CaHfBr6 (space group P-31m); r2SCAN+rVV10; conduction-band effective mass parallel to the ab plane 15 m_e; conduction-band effective mass along c 0.59 m_e
C5H3NOS (space group P21/c); r2SCAN+rVV10; electron effective mass along b 2.4 m_e; electron effective mass in a direction tilted 13 degrees from the a axis 11 m_e; me* (13° from c*) 27 m_e
NpAgH₂Cl₈ (space group P1̄); r2SCAN+rVV10; conduction-band effective mass along c 1.4 m_e; effective electron mass m*e (∥ [110]) 13 m_e
K3OCl (space group Pnma); r2SCAN+rVV10; me*[100] 0.43 m_e; electron effective mass along b 0.45 m_e; conduction-band effective mass along c 0.45 m_e
SrBiO₅N (space group Cm); r2SCAN; electron effective mass along b 2.3 m_e; me* (8° from c*) 3.2 m_e; electron effective mass in a direction tilted 8 degrees from the a axis 14 m_e
BaSr2Fe2O6 (space group I4/mmm); r2SCAN+U; conduction-band effective mass parallel to the ab plane 0.97 m_e; conduction-band effective mass along c 1.5 m_e
Eu₂RbCsSb₂ (space group P4mm); r2SCAN+rVV10; conduction-band effective mass parallel to the ab plane 1.1 m_e; conduction-band effective mass along c 0.57 m_e
C₁₅H₁₀ClNO (space group P1̄); r2SCAN+rVV10; effective electron mass at 16° to the [111̄] direction 3.3 m_e; effective electron mass at 26° to the [101] direction 6.9 m_e; conduction-band effective mass at 22° to the b direction 14 m_e
FrCo3O6 (space group C2/m); r2SCAN+U; electron effective mass along b 18 m_e; electron effective mass in a direction tilted 4 degrees from the a axis 20 m_e
Zr2TiNi4Sb4 (space group I-42m); r2SCAN; conduction-band effective mass parallel to the ab plane 1.4 m_e; conduction-band effective mass along c 0.54 m_e
NbTaO₄ (space group I4₁md); r2SCAN; conduction-band effective mass parallel to the ab plane 1.3 m_e; conduction-band effective mass along c 2.2 m_e
V₄O₅F₇ (space group P1); r2SCAN+U; electron effective mass at 25° from the c axis 1.2 m_e; effective electron mass at 20° to the b* axis 1.9 m_e
ZrTiO4 (space group P21/c); r2SCAN; conduction-band effective mass along c 0.61 m_e; electron effective mass along b 1.5 m_e; electron effective mass m* parallel to the reciprocal axis a* 6.7 m_e
Rb2CeErSe4 (space group P2/m); r2SCAN+rVV10; electron effective mass in a direction tilted 7 degrees from the a axis 1.3 m_e; electron effective mass along b 1.4 m_e; me* (7° from c*) 1.5 m_e
CrLiBO₃ (space group P1̄); r2SCAN+U; electron effective mass at 18° from the c axis 1.6 m_e; effective electron mass at 23° to the [110] direction 3.9 m_e; effective electron mass at 7° to the [11̄0] direction 9.0 m_e
Fr₂SiP₂ (space group Ibam); r2SCAN+rVV10; conduction-band effective mass along c 0.35 m_e; me*[100] 0.53 m_e; electron effective mass along b 0.79 m_e
OsTlF₆ (space group R3̄m); r2SCAN; conduction-band effective mass parallel to the ab plane 13 m_e
HfNp₃Na₃S₈ (space group R3̄m); r2SCAN; conduction-band effective mass parallel to the ab plane 0.31 m_e; conduction-band effective mass along c 1.8 m_e
Ba2Be2UO6 (space group R-3m); r2SCAN+U; conduction-band effective mass parallel to the ab plane 3.0 m_e; conduction-band effective mass along c 4.3 m_e
BaPdI₄O₁₂ (space group P1); r2SCAN; electron effective mass at 4° from the c axis 2.3 m_e; effective electron mass at 17° to the [110] direction 12 m_e; effective electron mass at 13° to the [11̄0] direction 31 m_e
Cs₈I₃Br₅ (space group R3̄m); r2SCAN+rVV10; conduction-band effective mass parallel to the ab plane 0.38 m_e; conduction-band effective mass along c 0.37 m_e
BAsSe₄ (space group I4̄); r2SCAN+rVV10; conduction-band effective mass parallel to the ab plane 0.74 m_e; conduction-band effective mass along c 0.48 m_e
AlPSeS₃ (space group P1); r2SCAN; me* (11° from c*) 0.56 m_e; electron effective mass in a direction tilted 8 degrees from the a axis 1.0 m_e; conduction-band effective mass at 10° to the b direction 1.2 m_e
CH₅FO₄PSc (space group P2₁2₁2₁); r2SCAN+rVV10; me*[100] 2.5 m_e